First-principles data

[DFT-r2SCAN] Hf₂TaC₃ (Immm, No. 71), (010) surface, film 9.1 angstroms in thickness: surface energy per unit area = 1.78 J/m²